Simulation summary

We ran HSEsol on 2H-YCuO2 [P63/mmc] and found that its computed largest eigenvalue gap in the neighborhood of the Fermi level is 3.906 eV and its computed electronic gap between occupied and empty levels is 3.906 eV. Measurements on YCuO2 (phase not stated) find an optical gap of 3.5 eV.

When orthorhombic InN₄ScY₂ [Pmm2, orthorhombic] is calculated with M05-2X, the computed largest eigenvalue gap in the neighborhood of the Fermi level is 4.593 eV and the computed electronic gap between occupied and empty levels is 4.593 eV.

When a neutral Nb vacancy in Sr2Nb2O7 [C2/m] (33-atom cell) is calculated with r²SCAN+D3(BJ) (remark: doubtful: the cell isn't fully relaxed), the computed largest eigenvalue gap in the neighborhood of the Fermi level is 3.214 eV and the computed electronic gap between occupied and empty levels is 0.810 eV. When undoped Sr2Nb2O7 (layered perovskite, Cmc21) is measured, the band gap is 3.9 eV.

When triclinic Ag₂GeS₃SeSr [P1, triclinic] is calculated with DFT-HSE06, the computed largest eigenvalue gap in the neighborhood of the Fermi level is 1.251 eV and the computed electronic gap between occupied and empty levels is 1.251 eV.

We ran HSE12s on a neutral sodium antisite on the mercury site in cubic BaBiHgNa [F4̄3m, cubic] (32-atom cell) (remark: doubtful) and found that its computed largest eigenvalue gap in the neighborhood of the Fermi level is 0.616 eV, its total magnetic moment per cell is 1 Bohr magnetons and its maximum local spin moment is 0.046 Bohr magnetons.

When a boron-for-carbon substitution in monoclinic C₂IKN₂ [C2/m, monoclinic] (1 in 8) is calculated with B3LYP, the computed largest eigenvalue gap in the neighborhood of the Fermi level is 4.382 eV, the computed electronic gap between occupied and empty levels is 1.520 eV, the total magnetic moment per cell is 1 Bohr magnetons and the maximum local spin moment is 0.343 Bohr magnetons.

When a neutral antimony antisite on the arsenic site (site 1 of 2) in trigonal As₂Ga₆PSb₃ [P3m1, trigonal] (36-atom cell) is calculated with HISS, the computed largest eigenvalue gap in the neighborhood of the Fermi level is 0.333 eV and the computed electronic gap between occupied and empty levels is 0.333 eV.

We ran LAK on a palladium-for-tin substitution in 1T-Se₂Sn [P3̄m1, trigonal] (1 in 9) and found that its computed largest eigenvalue gap in the neighborhood of the Fermi level is 1.118 eV and its computed electronic gap between occupied and empty levels is 1.118 eV. In experiments on Se2Sn (P-3m1), the band gap is 1.0 eV (n-type).